Computed values

SnScSbTe₄, neutral antisite tin on the antimony sublattice (Sn_Sb) in a sheet, 28 atoms per supercell, pure elements as reference; LAK (remark: doubtful: it includes the strain energy of another functional's geometry); defect formation energy: -0.35 eV
PdNiSi (space group P31m), neutral Si vacancy (next to 6 Ni and 3 Pd), 27-atom cell, from the pure elements; MACE-MPA-0 (machine-learned potential); defect formation energy: 2.93 eV